Computed values

crystal, symmetry, system, method, result
Zr2HfS2Se4, P3m1, ε_biax = -1.5% in the (0001) plane, rev-vdW-DF2, E(ε) − E(0) 5.096 meV per atom; avg. in-plane stress (+ = tension) -2.192 GPa
tripotassium orthovanadate, I-42m, ε_biax = -2% in the (001) plane, r2SCAN, E(ε) − E(0) 1.774 meV per atom; avg. in-plane stress (+ = tension) -0.737 GPa
YHBr2, P6_3/mmc, "(0001) plane strained biaxially by +2.4%, remaining dimensions unchanged", r2SCAN+D3(BJ), E(ε) − E(0) 9.482 meV per atom; avg. in-plane stress (+ = tension) 2.711 GPa
Heusler AlRu2Nb, -, +0.8% uniaxial deformation along [001], HSE06, "E(ε) − E(0) 1.110 meV per atom; uniaxial stress (+ tensile, − compressive) 3.104 GPa"
cadmium gallium oxide, P-42m, ε_biax = +2.4% in the (001) plane, GFN1-xTB (tight binding), E(ε) − E(0) 5.034 meV per atom; avg. in-plane stress (+ = tension) 2.232 GPa
HgCa2F6, Immm, ε_biax = -2.4% in the (001) plane, PET-MAD-S 1.6 (machine-learned potential), E(ε) − E(0) 7.227 meV per atom; avg. in-plane stress (+ = tension) -3.601 GPa
ZnMg2N2, I4/mmm, -1% uniaxial deformation along [100], TM, "E(ε) − E(0) 1.052 meV per atom; uniaxial stress (+ tensile, − compressive) -2.647 GPa"
Hf2Ge, I4/mcm, +4.5% uniaxial deformation along [100], HSE06, "E(ε) − E(0) 24.66 meV per atom; uniaxial stress (+ tensile, − compressive) 9.217 GPa"
ScGaAl2N4, R3m, +1.5% biaxial strain in the (0001) plane, PET-OMAD-S+D3(BJ) (machine-learned potential), E(ε) − E(0) 5.930 meV per atom; avg. in-plane stress (+ = tension) 5.455 GPa
CaSb2SnO6, R3, +1.5% shear strain between [1-100] and [0001], MACE-MPA-0 (machine-learned potential), E(ε) − E(0) 0.122 meV per atom; shear stress 0.154 GPa
TiZrHfBa3O9, P3m1, "(0001) plane strained biaxially by +2%, remaining dimensions unchanged", PBEsol, E(ε) − E(0) 13.31 meV per atom; avg. in-plane stress (+ = tension) 7.396 GPa
cadmium carbodiimide, R-3m, "[11-20] axis strained by +1.5%, remaining dimensions unchanged", PBEsol, "E(ε) − E(0) 1.058 meV per atom; uniaxial stress (+ tensile, − compressive) 1.709 GPa"
ordered Sc0.5In0.5N, C2/m, "[001] axis strained by +2.4%, remaining dimensions unchanged", r2SCAN, "E(ε) − E(0) 7.045 meV per atom; uniaxial stress (+ tensile, − compressive) 8.051 GPa"
cubic titanium disulphide, Fd-3m, ε_biax = -2.25% in the (110) plane, PBEsol, E(ε) − E(0) 6.844 meV per atom; avg. in-plane stress (+ = tension) -2.703 GPa
titanium(IV) oxide, Pna2_1, -2% uniaxial deformation along [010], GFN1-xTB (tight binding), "E(ε) − E(0) 0.857 meV per atom; uniaxial stress (+ tensile, − compressive) -0.637 GPa"
ReNb2ZrS8, P3m1, ε_biax = -1.6% in the (0001) plane, rVV10, E(ε) − E(0) 7.309 meV per atom; avg. in-plane stress (+ = tension) -3.523 GPa